First-principles data

Calculations on strontium platinum titanium oxide (Sr<sub>2</sub>PtTiO<sub>6</sub>) (P2<sub>1</sub>/c) (temp. 600 K) with r²SCAN yield a cubic forces at classical thermal displacements percent of harmonic of 21, a four phonon percent of heat carrying phonons scattering of 20 and a tunnelling percent of conductivity of 37.